Simulation summary

We ran DFT-HSE06 on AgB2Cu4Pd11 (Pm, no. 6) (close dopant pair) (remark: doubtful: it includes the strain energy of another functional's geometry) and found that its interaction energy of the pair (negative for attraction) is -0.050 eV. When VIn7Se8 (Cm) (far pair) is calculated with PET-OMat-S+D3(BJ) (machine-learned potential) (remark: doubtful: it relaxed to a cell whose proportions differ from the given one's by over 8%), the interaction energy of the pair (negative for attraction) is -0.310 eV. When In2Ga13Al9N15P9 (Cm) (middle pair) is calculated with DFT-r2SCAN (remark: doubtful: the cells may differ in a second way, such as a distortion that only some of them made, so their differences needn't come from the stated change), the interaction energy of the pair (negative for attraction) is -1.582 eV. We ran optB88-vdW on Ag4IrPt7Zr4 (C2/m, no. 12) (close dopant pair) (remark: doubtful: it includes the strain energy of another functional's geometry) and found that its interaction energy of the pair (negative for attraction) is -0.012 eV. When Zr5TaCoGa2 (Ama2) (far pair) is calculated with PET-OMAD-S (machine-learned potential), the interaction energy of the pair (negative for attraction) is 0.036 eV. When CsGa12H12K11 (P1, no. 1) (dopants far apart) is calculated with HISS (remark: doubtful: it includes the strain energy of another functional's geometry), the interaction energy of the pair (negative for attraction) is -0.001 eV. We ran DFT-r2SCAN on NiSi5Zr6 (C2/m, no. 12) (close dopant pair) (remark: doubtful) and found that its interaction energy of the pair (negative for attraction) is 1.111 eV. When ordered Li5GaSe0.5S3.5 (Cm, no. 8) (close dopant pair) is calculated with DFT-r2SCAN, the interaction energy of the pair (negative for attraction) is -0.029 eV. When SSc6Se7Y (Pmm2, no. 25) (dopants far apart) is calculated with PET-OMat-S (machine-learned potential), the interaction energy of the pair (negative for attraction) is 0.190 eV. We ran SevenNet-0 (machine-learned potential) on Ag10Cu5Fe (I4mm, no. 107) (dopants far apart) and found that its interaction energy of the pair (negative for attraction) is 0.121 eV. We ran DFT-PBEsol on Mg4Sc4Sn4PN11 (P1) (close pair) (remark: doubtful: the reference from which the result counts may be unsound) and found that its interaction energy of the pair (negative for attraction) is 0.091 eV. When Pt7SbS8 (P1) (middle pair) is calculated with PET-OMat-S (machine-learned potential), the interaction energy of the pair (negative for attraction) is 0.676 eV. We ran rVV10 on As14Be2Te19 (P1, no. 1) (close dopant pair) (remark: doubtful: the cells may differ in a second way, such as a distortion that only some of them made, so their differences needn't come from the stated change) and found that its interaction energy of the pair (negative for attraction) is -2.018 eV. We ran PET-OMat-S (machine-learned potential) on Ca3ClN7Ta3W (R3m, no. 160) (dopants far apart) (remark: doubtful: the cells may differ in a second way, such as a distortion that only some of them made, so their differences needn't come from the stated change) and found that its interaction energy of the pair (negative for attraction) is 1.064 eV. We ran HSE12s on ordered Y2Ru3Si0.5Ge4.5 (P1, no. 1) (middle dopant–dopant configuration) (remark: doubtful: it includes the strain energy of another functional's geometry) and found that its interaction energy of the pair (negative for attraction) is -0.056 eV. We ran DFT-PBEsol on Ge5PbRh8Si2 (P1, no. 1) (close dopant pair) (remark: doubtful: the reference from which the result counts may be unsound) and found that its interaction energy of the pair (negative for attraction) is -0.075 eV. When AlGa5MgN2P5 (P1, no. 1) (close dopant pair) is calculated with DFT-PBEsol (remark: doubtful), the interaction energy of the pair (negative for attraction) is 0.020 eV. When F13SSr4Zn3 (P1, no. 1) (dopants far apart) is calculated with DFT-PBEsol (remark: doubtful: the reference from which the result counts may be unsound), the interaction energy of the pair (negative for attraction) is -0.847 eV. When Ba4PS7Te2 (Cm, no. 8) (middle dopant–dopant configuration) is calculated with PBEsol+D3(BJ) (remark: doubtful: it includes the strain energy of another functional's geometry), the interaction energy of the pair (negative for attraction) is -0.727 eV. We ran MACE-MPA-0 (machine-learned potential) on Mo7Nb4PbTi4 (Immm, no. 71) (close dopant pair) and found that its interaction energy of the pair (negative for attraction) is -0.085 eV. When TaMo11Ir4 (P1) (far pair) is calculated with optPBE-vdW (remark: doubtful: it includes the strain energy of another functional's geometry), the interaction energy of the pair (negative for attraction) is 0.017 eV. When Na7PbLi8S8 (Cm) (middle pair) is calculated with DFT-PBEsol, the interaction energy of the pair (negative for attraction) is -0.751 eV. When BGe10Sn (P1, no. 1) (dopants far apart) is calculated with PET-OMAD-S (machine-learned potential), the interaction energy of the pair (negative for attraction) is 0.129 eV. We ran DFT-HSE06 on Ga3B15P16O2 (Cm) (close pair) (remark: doubtful: it includes the strain energy of another functional's geometry) and found that its interaction energy of the pair (negative for attraction) is -2.368 eV.